Calculated properties

Crystal & Space group & Functional & Cell parameter a [angstrom] & Cell parameter along the c axis [angstrom] & lab value \\
\hline
xenotime YPO$_4$ & I4$_1$/amd & r2SCAN+D3 & 6.879 & 6.017 & a = 6.89, c = 6.04 Å (xenotime) \\